First-principles data

Crystal  Symmetry  System  Functional  Remark  Result
Cs3F2Cl  P-3m1, trigonal  (10-10) surface, slab thickness = 7.6 Å  r2SCAN meta-GGA  -  E_vac − E_VBM 5.70 eV
CaLi2Br4  C2/m, monoclinic  -  HSE06 hybrid DFT  -  heat of formation -1.96 eV atom⁻¹
FeLa2Ge4  Amm2, orthorhombic  -  HSE06 hybrid DFT  -  calculated VBM–CBM gap 0.00 eV
HfCu2P2  P-3m1, trigonal  Ta on the Hf site (Ta_Hf), site fraction 1/6  HSEsol  -  electronic density of states near the Fermi level (within about 0.4 eV) 0.168 states/eV per atom
Zn3Cu2Rh2  R-3m, rhombohedral  (0001) surface, slab thickness = 12.0 Å  r2SCAN meta-GGA  -  work function φ 4.63 eV
Rb2KRhCl6  P-3m1  -  r2SCAN meta-GGA  doubtful  harmonic mean of the directional hole effective masses 5.087 m_e
K2MnCl6  Fm-3m  S substituting for Cl, 1 in 24  r2SCAN meta-GGA  -  ΔE_sub 2.69 eV
NaLiTiF6  P312  -  SevenNet-0 (machine-learned potential)  -  aggregate shear-wave velocity VS 2.877 km/s; elastic Debye temperature θD 416.9 K